When the reaction Ru(tmm)(CO)3 → Ru(tmm)(CO)2* + CO (Ru(tmm)(CO)3 = tricarbonyl(trimethylenemethane)ruthenium) at a full inhibitor layer of pivalic acid (bound by tBuCOOH + OH* → C5H9O2* + H2O; 0.7 per nm²) on SiOCH, modeled as methylated amorphous SiO$_2$ with 2.8 Si-CH$_3$ and 1.4 OH per nm² (1.45 nm² supercell, gas pressure 10 Pa) is calculated with transition-state theory on rev-vdW-DF2//r2SCAN+rVV10 (remark: not checked against measurements; a spectator ligand has slipped on or left its metal; from a constrained structure, not a true saddle; one patch of a glass that a learned potential made; the constraint may raise the top; the slab may have a lower form; the true top may be higher; with estimated vibrations), the log10 of the forward rate constant from the adsorbed state (s⁻¹) at 250 °C is -10.4.
We ran CCSD(T)//ωB97X-D3(BJ) on gaseous Si(SH)3 (name: tris(sulfanyl)silicon) (remark: not checked against measurements) and found that its IE_v is 7.72 eV, its adiabatic ionization energy is 6.66 eV, its EA_v is 1.47 eV, its adiabatic EA is 2.33 eV and its vertical electron detachment energy of the anion is 3.16 eV.
We ran CCSD(T)//ωB97X-D3(BJ) on the gas-phase ion-pair formation e⁻ + SiH2Me2 → SiH2Me⁺ + CH3⁻ + e⁻ (remark: not checked against measurements) and found that its thermochemical threshold at 0 K is 11.11 eV.
We ran RPBE on rescaled r2SCAN geometries on a free-standing 0.62 nm thick (010) film of titanium disilicide (Fddd, no. 70) ([100] transport at 300 K, thickness of 9 atomic layers, both outermost layers Si, each 0.72 Å from the subsurface Ti layer as cut, lattice parameters ordered a < b < c) (remark: not checked against measurements) and found that its width-normalised ballistic conductance for a chemical potential shift of -0.2 eV is 3.32 G₀/nm, its width-normalised ballistic conductance for a chemical potential shift of -0.1 eV is 3.43 G₀/nm, its width-normalised ballistic conductance for a chemical potential shift of +0.1 eV is 4.23 G₀/nm and its width-normalised ballistic conductance for a chemical potential shift of +0.2 eV is 4.07 G₀/nm.
We ran r²SCAN on 4H-SiC (P63mc) with Sb on 1.56% of the Si sites (7.6×10²⁰ cm⁻³) (periodic array of neutral dopants, site beside 4 C (hexagonal), at the undoped r2SCAN lattice, site symmetry 3m, no spin-orbit coupling) (remark: the same calculation in HSE06 missed its lab check; another form is close in energy, and other methods may prefer it) and found that its theoretical E$_g$(doped) − E$_g$(undoped), taken between host-like band edges is -0.029 eV.
We ran rev-vdW-DF2 on CF$_2$ on Ir(111) precovered with 0.25 ML O in fcc sites, (2×2) cell (molecular adsorption, coverage 0.98 nm⁻²) (remark: not checked against measurements; at best metastable, as a reacted form is lower in r2SCAN+rVV10) and found that its electronic adsorption energy ΔE$_{ads}$, exothermic negative is -2.72 eV.
We ran B2GP-PLYP-D3(BJ)//ωB97X-D3(BJ) on the gas-phase dissociative electron attachment e⁻ + Ti(NEtMe)3 → Ti(NEtMe)2⁻ + NEtMe (remark: not checked against measurements) and found that its thermochemical threshold at 0 K is 3.47 eV.
We ran transition-state theory on rev-vdW-DF2//r2SCAN+rVV10 on the reaction Ti(NMe2)4 → Ti(NMe2)3* + NMe2* (Ti(NMe2)4 = tetrakis(dimethylamido)titanium) at a full inhibitor layer of acetic acid (bound by AcOH → C2H3O2* + ½ H2; 7.6 per nm²) on bare Ru(0001) slab (1.57 nm² supercell, gas pressure 10 Pa) (remark: not checked against measurements; from a constrained structure, not a true saddle; its electronic state is in doubt; the inhibitors move aside, over an unknown barrier; with estimated vibrations) and found that its log10 of the forward rate constant from the adsorbed state (s⁻¹) at 250 °C is -55.3.
When the Sn-decorated bcc Mo Σ3(110) twist GB (areal solute density 1/0.84 nm⁻²) is calculated with r²SCAN (remark: not checked against measurements), the free-surface segregation energy, ΔE$_{seg}$^FS, relative to substitutional solute in bulk Mo, for the lowest-energy site on either fracture surface (negative = segregation favored) is -2.37 eV.
We ran detailed balance with unit sticking on RPBE//rev-vdW-DF2 on atomic F adsorbed on Ru/Si-terminated CsCl-type RuSi(110) (remark: the same calculation in rev-vdW-DF2 missed its lab check on binding energies) and found that its desorption rate constant at 200 °C, log10(k/s⁻¹) is -30.9, its desorption rate constant at 300 °C, log10(k/s⁻¹) is -23.0 and its desorption rate constant at 400 °C, log10(k/s⁻¹) is -17.4.
When the reaction O-H* + AlBr3 → O-AlBr2* + HBr (first ligand exchange) on hydroxylated α-Al2O3(0001), with 15.3 bridging OH per nm² (1.37 nm² cell) is calculated with r2SCAN+rVV10, the Bader charge of reacting H (TS) is 0.33 e, the Bader charge of reacting Al (TS) is 2.50 e and the Bader charge of reacting Br (TS) is -0.40 e.
We ran r2SCAN+rVV10 on a surface N atom (bonded to H and Ga, and to Mo of the adsorbate; 0.1 Å above the adsorbate-free surface's top heavy atom) beside the adsorbed product of the step N-H* + MoO2Cl2 → N-MoO2Cl* + HCl on (10$\bar{1}$0)-oriented GaN whose outermost Ga atoms each carry one NH$_2$ and whose outermost N atoms each carry one H (1.01 nm⁻² coverage) (remark: the product may have lower forms) and found that its internuclear distance of the nitrogen-hydrogen bond is 1.02 Å, its internuclear distance of the nitrogen-gallium bond is 1.90 Å and its N–Mo bond length to the adsorbate is 1.93 Å.
We ran HSE06 on r2SCAN geometries on an O atom (bonded to 2 Ga and 1 Zn; 3.38 Å from the defect) at interstitial H (charge +1; as a hydroxyl; nearest metals Zn at 2.3 Å, Zn at 2.4 Å, Ga at 2.5 Å, Ga at 2.8 Å and In at 3.2 Å) in InGaZnO$_4$ (amorphous, quench rate = 270 K/ps) (remark: such values missed their lab check; a learned potential made the glass) and found that its ¹⁷O QCC (C_Q) is 5.90 MHz.
When substitutional H at the Si site 2.5 Å below the Ni/Si-terminated NiSi(111) surface (axes b < a < c, H sits at the side of the vacancy, whose formation is included) is calculated with BEEF-vdW on rescaled rev-vdW-DF2 geometries (remark: the same calculation in rev-vdW-DF2 missed its lab check on pure metals), the substitution energy (H taken from gaseous ½ H2, Si returned to solid Si) is 1.85 eV and the ΔE$_{seg}$ (this site minus the equivalent site at 4.9 Å depth) is 0.18 eV.
When the etch step (*Si)SiF3 + *Ge-F → *Si + *Ge + SiF4(g) (SiF4 leaving, with a neighbour's F; once the site has reacted with 2 F2) on Si$_{0.5}$Ge$_{0.5}$(100)-(2×1) with its dimer atoms each bearing one F (site with one Si initially bonded to three F (1.56, 1.59, 1.60 Å) and one Si (2.34 Å), cell area 1.22 nm²) is calculated with rev-vdW-DF2//r2SCAN+rVV10 (remark: r2SCAN+rVV10 missed its lab check on desorption; one random arrangement of the alloy), the ΔE$_r$ for forming the separated products is -0.22 eV and the E$_{des}$ of the gaseous product is 0.29 eV.
When the reaction of H$_3$O⁺(aq) with the SiO$_2$ model cluster Si(OH)$_2$F-OSi(OH)$_3$ that hydrolyzes the Si–O bond (associative attack at 1 molar etchant, with 3 more water molecules included explicitly) is calculated with ωB97M-V/C-PCM//B3LYP-D4 (remark: this method missed its lab check; probably too high, as the hydronium must stay beside the bond), the complexation free energy at 25 °C (reactant complex minus separated reactants) is 27.5 kJ mol⁻¹, the ΔG‡(TS1) vs. separated reactants (Si–O formation, 25 °C) is 69.2 kJ mol⁻¹, the ΔG(INT1, adduct) at 25 °C relative to separated reactants is 65.0 kJ mol⁻¹, the relative free energy at 25 °C of the adduct formed as the second intermediate, with the sum of the isolated reactants set to zero is 85.6 kJ mol⁻¹, the G(INT3, adduct) − G(separated reactants) at 25 °C is 79.6 kJ mol⁻¹ and the Gibbs free energy change from the separated reactants to the product complex at 25 °C is 58.1 kJ mol⁻¹.